With r2SCAN+rVV10, we obtain for titanium-doped Hf0.75Zr0.25O2 in the polar Pca2_1 phase, Ti on 6.25% of cation sites (stress-free, one quasi-random Hf23Zr7Ti2O64 cell) a cell volume per cation of 33.00 Å^3 and a d_polar, anion average, referenced to fluorite sites of 0.284 Å.
Calculations on the reaction CH4* → CH3* + H* on Si-terminated CoSi2(111) precovered with 5.4 CH3 per nm² (1.12 nm² cell) with rev-vdW-DF2 (remark: not checked against measurements; the surface itself rearranges; the layer rearranges into a lower form than its reference) yield an energy change of the surface reaction, each species adsorbed on its own of -0.52 eV.
With HSE06, we obtain for the As-F pair (AsN–FN) in GaN (charge +1, spin 1/2, about C1 symmetry, nucleus: N with 4 Ga at 1.92 to 1.96 Å, 3.37 Å from the atom with the most spin, mean of 2 alike) (remark: this charge is never the stable one; the sign means little, as η is near 1) an e²Qq/h (¹⁴N) of -0.33 MHz and an asymmetry parameter η of 0.98.
Calculations on a Ta atom (in C8H24N4Ta; bonded to 4 N, and to 2 O of the surface) of the adsorbed product of the step O-H* + Ta(NMe2)5 → O-Ta(NMe2)4* + HNMe2 on non-crystalline Ta2O5 carrying 4.7 OH per nm² of surface (coverage 0.79 per nm²) with r2SCAN ΔSCF on r2SCAN+rVV10 geometries (remark: not checked against measurements; one small patch, and a learned potential made the glass; the surface is metastable, as it has a lower form; the product may have lower forms; less sure for a transition metal in a compound) yield a Ta 4f7/2 binding energy shift with respect to the Ta atom bonded to 5 N in Ta(NMe2)5 vapour of -0.01 eV, an initial-state part of the Ta 4f7/2 shift (relative to Ta bonded to 5 N in gaseous Ta(NMe2)5) of 0.89 eV and a final-state (screening) part of the Ta 4f7/2 shift (relative to Ta bonded to 5 N in gaseous Ta(NMe2)5) of -0.90 eV.
Calculations on aqueous-phase scission of the aluminum–arsenic bond in AlCl2(H2O)-AsH2 (a molecular model for AlAs) by HCl (3 further explicit waters, etchant at 1 mol/L, its parts already together, a path on which the metal first binds the new group) with ωB97M-V/C-PCM//B3LYP-D4 (remark: this method missed its lab check; the vibrations don't confirm a saddle; includes the metal's uptake of water; the metal may hold too few waters) yield a ΔG(TS3, Al–As cleavage) vs. separated reactants at 25 °C of -75.3 kJ/mol.
With r²SCAN, we obtain for an O atom (bonded to 2 In and 2 Zn; 3.25 Å from the defect) at an O vacancy (charge 0; the missing O was bonded to 3 In and 1 Ga; nearest metals In at 1.5 Å, Ga at 1.8 Å, In at 2.3 Å, In at 2.4 Å and Zn at 3.0 Å) in a-InGaZnO (In:Ga:Zn = 3:1:2) (remark: not checked against measurements; a learned potential made the glass; it may ionize in a larger cell; with the core hole its sign may differ) an initial-state chemical shift of the O 1s binding energy from its mean in the defect-free film of -0.43 eV and a ΔE_B(O 1s, initial state) with respect to the same site in the defect-free cell of 0.04 eV.
Calculations on the reaction Hf(hfac)* + 3 F* → Hf vacancy + HfF3(hfac)(g) at a top Hf atom (originally bonded to 6 F) on HfF4(-111) (1.78 nm² cell) with r2SCAN+rVV10 (remark: not checked against measurements) yield a desorption energy (E_des) of the etch product of 3.45 eV.
With r²SCAN, we obtain for an O atom (bonded to 3 In and 1 Zn; 2.90 Å from the defect) at interstitial H (charge -1; as H on metal; nearest metals In at 1.9 Å, In at 2.0 Å, In at 2.2 Å, In at 3.0 Å and Zn at 3.3 Å) in amorphous In-Zn oxide (In:Zn = 2:1) (remark: not checked against measurements; a learned potential made the glass; usually not the lowest form at this charge; includes a lasting rearrangement of the glass; without the cell's charged background, about 0.2 eV higher per unit of positive charge; with the core hole its sign may differ) an initial-state chemical shift of the O 1s binding energy from its mean in the defect-free film of 0.47 eV and a ΔE_B(O 1s, initial state) with respect to the same site in the defect-free cell of 0.12 eV.
With r²SCAN, we obtain for a Co interstitial defect (Co_i) in HfZrO4 (space group P21) (an ordered alloy) (remark: this charge state isn't settled) a distance between Co and its nearest neighbor O in the +5 charge state of 1.82 Å, a distance between Co and its nearest neighbor O in the +4 charge state of 1.82 Å and a distance between Co and its nearest neighbor O in the +2 charge state of 1.86 Å.
With r2SCAN+rVV10, we obtain for a surface O atom (bonded to Ir, and to W of the adsorbate; 0.8 Å above the adsorbate-free surface's top heavy atom) beside intact adsorbed WOCl4 on (111) surface of iridium with 25% of its fcc hollows occupied by oxygen in a 2×2 superstructure (coverage 0.98 per nm²) (remark: partly dissociated, with a bond stretched by over 18%; at best metastable, as a reacted form is lower; a bond of the surface opens) an internuclear distance of the oxygen-iridium bond of 1.98 Å and an O–W bond length to the adsorbate of 1.80 Å.
With LAK on r2SCAN geometries, we obtain for an O atom (bonded to 3 Ga; 2.60 Å from the defect) (the lower in coupling of 2 such) at an O vacancy with one H 2.4 Å away (charge -1; as H on metal; the missing O was bonded to 2 Ga and 1 Zn; the metals nearest to the vacant site are Ga at 1.5 Å, Zn at 1.7 Å, Ga at 2.1 Å, Ga at 2.6 Å and Ga at 2.9 Å) in amorphous Ga-Zn-O with Ga:Zn = 5:1 (remark: such values missed their lab check; a learned potential made the glass; metals trap two of the electrons) a ¹⁷O NMR quadrupolar coupling parameter C_Q of 5.76 MHz.
Calculations on HCOOH adsorbed on Ru(10-15) precovered with 1.2 dmpd per nm² (1.69 nm² cell, dmpd: 2,4-dimethylpentadienyl) with rev-vdW-DF2 yield a total net Bader charge summed over the adsorbate atoms of -0.51 e, a work-function difference between the surface with and without the adsorbate of 0.00 eV and an ω_max of the adsorbate (harmonic) of 3524 1/cm.
With RPBE on rescaled rev-vdW-DF2 geometries, we obtain for a single Ir-for-W substitution 3.1 Å under the terminating Si plane of tetragonal WSi2(112) (remark: the same calculation in rev-vdW-DF2 missed its lab check on pure metals) an energy to replace one tungsten atom with iridium using the elemental solids as reservoirs of -0.20 eV and a ΔE_seg (this site minus the equivalent site at 5.1 Å depth) of -0.27 eV.
With r²SCAN, we obtain for Al on Sc's site next to a vacancy of O in cubic Sc2O3 (space group Ia-3) (in its lowest form at each charge) (remark: not checked against measurements) a (+1/0) thermodynamic transition level above the valence band edge of 3.65 eV, a dε(+1/0)/dP, referenced to the VBM of -3 meV/GPa and a pressure coefficient of the energy separation from the (+1/0) level up to the CBM of 11 meV/GPa.
With HSE06, we obtain for Re on Ge's site in Ge4Se3S (space group P-1) (an ordered alloy, on the 2i site with 1 S + 2 Se neighbours at a mean 2.53 Å) a zero-phonon line (ZPL) for electron capture at q = 0 of 0.82 eV, a lattice relaxation energy for electron capture by the 0 charge state of 0.22 eV, a mean phonon energy ħω for electron capture at q = 0 of 23 meV, a lower bound on the electron–phonon coupling strength (Huang–Rhys S) for electron capture at defect charge 0 of 9.5, a classical NMP barrier (e⁻ capture, initial charge state 0) of 0.42 eV and a photoluminescence peak energy for radiative recombination of a conduction-band electron with the defect in charge state 0 of 0.60 eV.
Calculations on Sn at the B position (SnB) in cubic BAs (space group F-43m) (in its lowest form at each charge) with DD-r2SCAN (remark: not checked against measurements) yield an isotropic elastic dipole in charge state +1 with the Fermi level at the VBM (positive for lattice expansion) of 22.3 eV.
Calculations on a sodium adatom on titanium (0001) with PBEsol (remark: the same calculation in r2SCAN+rVV10 missed its lab check on metal adatoms; the program warned about an electronic state) yield an adatom adsorption energy, E_ads = E(slab+atom) − E(slab) − E(atom) of -2.086 eV.
Calculations on the F-Ti pair (FO–TiMg) in MgO (charge +1, spin 1, about C4v symmetry, nucleus: F with 5 Mg at 2.10 to 2.22 Å and 1 Ti at 2.24 Å, part of the defect, 2.24 Å from the atom with the most spin) with HSE06 (remark: in a test radical the isotropic part was over 25% off the all-electron value) yield a smallest-magnitude ¹⁹F HFC tensor principal component of 12.2 MHz, a principal value of A(¹⁹F) with the second-largest magnitude of 12.2 MHz, a principal fluorine-19 hyperfine coupling of greatest magnitude of -16.3 MHz and a core-polarisation correction to a_iso(¹⁹F) of -8.82 MHz.
Calculations on Li migration by the vacancy mechanism in wurtzite BeO (space group P63mc) (path: the lowest for long-range travel within one plane, on Be's site, paired with a vacancy of Be, charge -3) with HSE06 (remark: the pair may not be bound; a rival form or path lies close; not checked against measurements) yield a migration volume ΔV_m = ∂E_m/∂P of -0.6 Å^3, a dE_m/dε for in-plane biaxial strain, (001) plane (ε > 0 in tension) of -3 meV/%, a lowest (signed) strain coefficient of the migration energy among orientations, under uniaxial tension along [100] of -59 meV/% and a max. dE_m/dε over orientations (uniaxial stress ∥ [100], tensile ε > 0) of 61 meV/%.
Calculations on the etch step (*N)(*O)2Si(NH2) + HF(g) + H2O(g) → (*O)2SiF(NH2) + *NH + H2O(g) (HF breaking the Si-N back bond, with H2O as the proton's relay) on amorphous Si2N2O terminated with 1.7 NH2, 3.4 OH and 3.4 NH groups per nm² (at the Si that starts bonded to O at 1.63, O at 1.64, N at 1.71 and N at 1.72 Å, whose 1.72 Å bond breaks, 1.18 nm² cell) with rev-vdW-DF2//r2SCAN+rVV10 (remark: not checked against measurements; its edge-sharing tetrahedra may be unusually reactive; one patch of a glass that a learned potential made; one site of one small amorphous model; the surface is metastable, as it has a lower form) yield a relative energy of the separated products (separated reactants = 0) of -0.53 eV, a ΔE_rxn from isolated reactants to adsorbed products (before desorption) of -1.09 eV and an E_des of the gaseous product of 0.55 eV.
Calculations on an O atom (bonded to 2 Ga and 1 Zn; to 2 Ga and 2 Zn without the defect; 2.78 Å from the defect) at an O vacancy (charge +2; the missing O was bonded to 2 Ga and 1 Zn; nearest metals Zn at 2.3 Å, Ga at 2.9 Å, Ga at 2.9 Å, Zn at 3.0 Å and Zn at 3.2 Å) in amorphous Ga-Zn oxide (Ga:Zn = 1:5) with HSE06 on r2SCAN geometries (remark: such values missed their lab check; a learned potential made the glass; includes a lasting rearrangement of the glass) yield a ¹⁷O NMR quadrupolar coupling parameter C_Q of 6.15 MHz.
With r2SCAN+rVV10//rev-vdW-DF2, we obtain for NH* + O* → OH* + N* on the aluminum-terminated (10-11) surface of Ni2Al3 (remark: not checked against measurements) an energy change of the surface reaction, each species adsorbed on its own of 0.26 eV.
With rev-vdW-DF2 on r2SCAN+rVV10 geometries, we obtain for single Sr atom on S-deficient freestanding monolayer GaS, one S atom removed from the top surface (remark: the same calculation in r2SCAN+rVV10 missed its lab check) a binding energy at the most stable site, relative to the free atom (positive = bound) of 2.51 eV, a transition-state energy relative to the isolated atom, for passage through the sheet of -0.70 eV, an energy of the most strongly bound site measured from the adatom state on the pristine sheet of -1.13 eV and an energy at the through-sheet saddle point with respect to an adatom on the defect-free sheet of 0.68 eV.
With r²SCAN, we obtain for an In atom (bonded to 5 O; 2.81 Å from the defect) at interstitial H (charge -1; as H on metal; nearest metals In at 1.8 Å, Zn at 1.9 Å, In at 2.8 Å, Zn at 2.9 Å and In at 2.9 Å) in amorphous In-Zn oxide (In:Zn = 5:1) (remark: not checked against measurements; a learned potential made the glass; usually not the lowest form at this charge; without the cell's charged background, about 0.2 eV higher per unit of positive charge; with the core hole its sign may differ) an initial-state chemical shift of the In 1s binding energy from its mean in the defect-free film of -0.28 eV and a ΔE_B(In 1s, initial state) with respect to the same site in the defect-free cell of -0.18 eV.